Computed values

In3AlP4 [P-43m] was studied in HSE06 with spin-orbit coupling where it matters, averaged at 300 K, over all directions, where its HSE06 mean hole effective mass mh* equals 0.68 m0.